DFT results

Crystal  Symmetry  Theory  Result
orthorhombic ordered AlAs0.5Sb0.5  C222  DFT-PBEsol  hole effective mass (harmonic mean over directions) 0.230 mₑ; G_VRH 33.57 GPa; Hill Young's modulus EH 85.27 GPa; Hill-averaged Poisson ratio 0.270; Vickers hardness predicted by an empirical model 5.070 GPa
monoclinic Al1 As1 B2 Ga1 N3  Pm  DFT (r2SCAN)  hole effective mass (harmonic mean over directions) 0.388 mₑ; largest normal-mode wavenumber at the simulation cell's Brillouin-zone center 939.1 cm-1